When ZrYAs in P4/nmm is calculated with r2SCAN, the bulk resistivity at room temperature is 44.3 uOhm cm.
When CuHf2As3 in P-4m2 is calculated with r2SCAN, the volume is 18.0 Å³/atom.